compound	space group	case	method	strain-induced change in total energy [meV/atom]	mean in-plane stress (negative in compression) [GPa]
CrTiNbN3	P3m1	(0001) plane strained biaxially by -1%	PET-OMat-S (machine-learned potential)	2.460	-4.000